Simulation summary

rock-salt LaP, -2.4% biaxial strain in the (001) plane / RPBE / E_strain: 19.37 meV atom⁻¹ / average in-plane stress (tensile positive): -4.769 GPa
rhombohedral Sb2SSeTe in #160, -0.75% biaxial strain in the (0001) plane / PET-MAD-S 1.6+D3(BJ) (machine-learned potential) / E_strain: 0.781 meV atom⁻¹ / average in-plane stress (tensile positive): -0.583 GPa
CdZn6Se3Te4 in R3m, +2% biaxial strain in the (0001) plane / r2SCAN meta-GGA / E_strain: 6.515 meV atom⁻¹ / average in-plane stress (tensile positive): 1.956 GPa
orthorhombic HgCdSSe in #25, +1.2% biaxial strain in the (001) plane / GGA-PBE / E_strain: 0.894 meV atom⁻¹ / average in-plane stress (tensile positive): 0.460 GPa
rhombohedral Ga4InP3As2 in #160, -1% biaxial strain in the (10-10) plane / MACE-MPA-0+D3(BJ) (machine-learned potential) / E_strain: 1.983 meV atom⁻¹ / average in-plane stress (tensile positive): -1.429 GPa
trigonal SnSi2CGe2 in #156, -1% biaxial strain in the (0001) plane / GGA-PBEsol / E_strain: 2.650 meV atom⁻¹ / average in-plane stress (tensile positive): -2.229 GPa
Zn5Se4Te in I-4m2, +3% shear strain between [110] and [001] / Stillinger-Weber (force field) / E_strain: 2.161 meV atom⁻¹ / tangential stress: 0.973 GPa
hexagonal GaScO3 in #194, -2.4% biaxial strain in the (11-20) plane / GGA-PBEsol / E_strain: 11.31 meV atom⁻¹ / average in-plane stress (tensile positive): -6.787 GPa
tetragonal MnLa2Ba2O6 in #139, -1% uniaxial strain along [110] / MACE-MPA-0 (machine-learned potential) / E_strain: 0.585 meV atom⁻¹ / σ (uniaxial, tension positive): -1.065 GPa
cubic ordered Si0.25Ge0.75C in #215, +3% biaxial strain in the (111) plane, other dimensions held / MACE-MPA-0 (machine-learned potential) / E_strain: 28.39 meV atom⁻¹ / average in-plane stress (tensile positive): 12.12 GPa
orthorhombic SnZrPb2O6 in #38, -3% biaxial strain in the (100) plane, other dimensions held / MACE-MPA-0 (machine-learned potential) / E_strain: 26.04 meV atom⁻¹ / average in-plane stress (tensile positive): -10.34 GPa
hexagonal Ru3LaSiSb in #187, +0.8% uniaxial strain along [1-100] / PET-OMAD-S (machine-learned potential) / E_strain: 0.590 meV atom⁻¹ / σ (uniaxial, tension positive): 1.239 GPa
MgZnO2 in Cm, +2% biaxial strain in the (010) plane, other dimensions held / MACE-MPA-0 (machine-learned potential) / E_strain: 8.027 meV atom⁻¹ / average in-plane stress (tensile positive): 4.985 GPa
CsCl-type RuAl, -2% uniaxial strain along [111] / SevenNet-l3i5 (machine-learned potential) / E_strain: 2.750 meV atom⁻¹ / σ (uniaxial, tension positive): -3.434 GPa
CoPd in P3m1, +2% biaxial strain in the (11-20) plane / MEAM (force field) / E_strain: 10.80 meV atom⁻¹ / average in-plane stress (tensile positive): 6.535 GPa
monoclinic Pt3Ta5Si8 in #6, +2.25% biaxial strain in the (001) plane / PET-OMAD-S (machine-learned potential) / E_strain: 8.618 meV atom⁻¹ / average in-plane stress (tensile positive): 3.870 GPa
tetragonal CsO2, +1% biaxial strain in the (001) plane / SevenNet-l3i5 (machine-learned potential) / E_strain: 0.645 meV atom⁻¹ / average in-plane stress (tensile positive): 0.410 GPa
SiGe in P3m1, +1.2% biaxial strain in the (0001) plane / GGA-PBEsol / E_strain: 3.628 meV atom⁻¹ / average in-plane stress (tensile positive): 2.227 GPa
monoclinic SnSiGe in #8, -0.8% biaxial strain in the (100) plane / r2SCAN meta-GGA / E_strain: 1.539 meV atom⁻¹ / average in-plane stress (tensile positive): -1.222 GPa
orthorhombic ordered W0.25Mo0.75S2 in #44, +0.75% uniaxial strain along [100] / PET-OMat-S+D3(BJ) (machine-learned potential) / E_strain: 0.622 meV atom⁻¹ / σ (uniaxial, tension positive): 1.486 GPa
wurtzite CuCl in #186, -3% biaxial strain in the (0001) plane / GFN1-xTB (tight binding) / E_strain: 8.330 meV atom⁻¹ / average in-plane stress (tensile positive): -2.071 GPa
cubic C in #227, +1.2% biaxial strain in the (001) plane / vdW-DF-cx / E_strain: 5.241 meV atom⁻¹ / average in-plane stress (tensile positive): 13.21 GPa
tetragonal TiCaBaO4 in #107, +0.8% biaxial strain in the (100) plane / GGA-PBEsol / E_strain: 0.996 meV atom⁻¹ / average in-plane stress (tensile positive): 1.649 GPa
Ge3Si in R3m, -2.25% biaxial strain in the (0001) plane / PET-OMat-S (machine-learned potential) / E_strain: 12.02 meV atom⁻¹ / average in-plane stress (tensile positive): -3.899 GPa
Sn3PbGe4Si4 in Cm, -0.5% uniaxial strain along [010] / r2SCAN meta-GGA / E_strain: 0.252 meV atom⁻¹ / σ (uniaxial, tension positive): -0.547 GPa
orthorhombic ordered W0.5Mo0.5O3 in #35, +0.5% uniaxial strain along [010] / GGA-PBE / E_strain: 0.132 meV atom⁻¹ / σ (uniaxial, tension positive): 0.604 GPa
Ga4PAs3 in R3m, +1% biaxial strain in the (0001) plane, other dimensions held / PET-OMat-S (machine-learned potential) / E_strain: 2.313 meV atom⁻¹ / average in-plane stress (tensile positive): 1.551 GPa
shandite Sn2Co3S2, +4.5% biaxial strain in the (10-10) plane, other dimensions held / MACE-MPA-0 (machine-learned potential) / E_strain: 40.13 meV atom⁻¹ / average in-plane stress (tensile positive): 7.793 GPa
tetragonal Zr2PbBaO6 in #107, +1.6% biaxial strain in the (001) plane, other dimensions held / PET-OMAD-S (machine-learned potential) / E_strain: 7.430 meV atom⁻¹ / average in-plane stress (tensile positive): 4.919 GPa
SiO2 in P6222, -1.5% uniaxial strain along [0001] / GGA-PBE / E_strain: 0.969 meV atom⁻¹ / σ (uniaxial, tension positive): -1.445 GPa
tetragonal TaYBa2O6 in #123, +1% uniaxial strain along [110] / GGA-PBEsol / E_strain: 1.109 meV atom⁻¹ / σ (uniaxial, tension positive): 2.561 GPa
tetragonal Sn2PbBaO6 in #123, +1.6% uniaxial strain along [110] / r²SCAN+rVV10 / E_strain: 2.574 meV atom⁻¹ / σ (uniaxial, tension positive): 3.951 GPa